Compound, Space group, Functional, Formation energy [eV/atom]
Ga1 Ir1 U1, P-62m, r²SCAN, -0.75